PdNi2Ga [P4/mmm], +1.6% biaxial strain in the (110) plane, other dimensions held
functional: GGA-PBEsol
remark: without LO-TO splitting
highest Γ-point phonon frequency: 247 cm-1